Computed values

PET-OMat-S (machine-learned potential) predicts that the neutral In_Ga defect (site 1 of 3) in InGaAs₂ (P1, #1) (vs. pure elements, 24 atoms/cell) has a formation energy E_f of 0.28 eV.
rigid-ion Morse (force field) predicts that the (001) facet of anatase-type ZrO₂ (10.7 Å slab) has a surface energy γ of 1.69 J/m2. When ZrO2 (monoclinic, P21/c) is measured, the mean surface energy is 1.9 J/m² (surface enthalpy, derived from calorimetric data).